orthorhombic Ga6P2As3Sb (space group #25), point defect Cd_Ga (site 1 of 4), 1 out of 12 by r2SCAN+SOC (remark: doubtful) => energy of substitution 1.07 eV
Ga2Te2S3 (space group C2/m) by r2SCAN+D3(BJ) (remark: doubtful: the cell and its end members may not have kept one structure) => ΔE_mix vs. C2/m Ga2Te5 and C2/m Ga2S5 -3.803 meV/atom
orthorhombic HgZnS2 (space group #33) by r²SCAN => E_form -0.61 eV/atom
monoclinic Zn2Sn2PBi3 (space group #5) by GGA-PBEsol => volume per atom 30.6 A^3/atom
trigonal Rb2LiCrI6 (space group #164), (10-10) face, 6.8 Å thin film by r2SCAN+rVV10 => largest local spin magnetic moment μ_spin 3.182 μ_B
trigonal ScIn2N3 (space group #164), point defect Ti_Sc, 1 out of 4 by r2SCAN0 (remark: doubtful) => calculated largest spacing between adjacent energy levels near the Fermi level 2.289 eV
cubic RhCoZnAl (space group #216), point defect V_Zn^{0}, 32-atom simulation cell by HSE => density of electronic states g(E) within roughly 0.4 eV on either side of the Fermi level 0.337 states/eV per atom
orthorhombic MgPtPd4 (space group #65), (010) face, 5.8 Å thin film by GGA-PBEsol => WF 5.18 eV